r2SCAN predicts that CuSbSe in P213 has a Cu 3d orbital occupancy per atom of 9.6, a normalized first moment of the occupied Cu 3d projected density of states about EF of -3.62 eV, a Sb 5s orbital occupancy per atom of 1.9, a normalized first moment of the occupied Sb 5s projected density of states about EF of -9.45 eV, a Sb 5p orbital occupancy per atom of 3.1 and a normalized first moment of the occupied Sb 5p projected density of states about EF of -3.73 eV. r²SCAN+rVV10 predicts that Cs₆CdCl₈ in Fm3̄m, #225 has an atomic volume of 42 Å³/atom. r2SCAN predicts that Ca3PdPt8 in R3m has a mean Bader charge on calcium atoms of 1.43 e, a mean Bader charge on palladium atoms of -0.05 e and a mean Bader charge on platinum atoms of -0.53 e. r2SCAN gives Mg6AuGa2 in P-62m an Au 5d orbital occupancy per atom of 9.8, a normalized first moment of the occupied Au 5d projected density of states about EF of -5.42 eV, a Ga 4s orbital occupancy per atom of 1.7, a normalized first moment of the occupied Ga 4s projected density of states about EF of -6.17 eV, a Ga 4p orbital occupancy per atom of 3.4 and a normalized first moment of the occupied Ga 4p projected density of states about EF of -2.50 eV. r2SCAN gives Ba₅Ru₂O₁₀ in C222₁, #20 a dE_g/dP of -11.5 meV/GPa, a calculated change in band gap per unit volumetric strain of 0.94 eV, a calculated dE_g^dir/d ln V of 0.88 eV, a volume dependence of the magnetic moment, ∂ln m/∂ln V of 0.19 and a bulk modulus (K) of 81.7 GPa. r²SCAN+U predicts that SrLaMnTiO6 in P2/c has a Ti 3d orbital occupancy per atom of 1.9, a normalized first moment of the occupied Ti 3d projected density of states about EF of -5.22 eV, an O 2p orbital occupancy per atom of 5.0 and a normalized first moment of the occupied O 2p projected density of states about EF of -4.19 eV. r²SCAN+U+rVV10 predicts that Tl₂MgMnCl₆ in P2₁/c, #14 has a heat of formation of -1.6 eV/atom. r2SCAN gives Pd9AuSn2 in P4/mmm a heat of formation of -0.3 eV/atom.